| compound | space group | functional | calculated SOC-corrected band gap [eV] |
|---|---|---|---|
| hexagonal Hf$_3$Zr$_3$CrBi$_2$ | P-62m | r2SCAN | 0.00 |
| monoclinic Pd$_4$Cu$_2$Au$_3$ | C2/m | r2SCAN | 0.00 |